Within r²SCAN, Pb₄PBiO in I4mm, no. 107 is found to have an E_f of -0.19 eV per atom.

CrFeF₆ in R3̄, no. 148 was studied in PBEsol+DMFT (remark: not the ground state), where its largest persistent d-electron local moment in the paramagnet equals 4.822 μ_B and its highest instantaneous on-site magnetic moment of the d electrons equals 4.839 μ_B.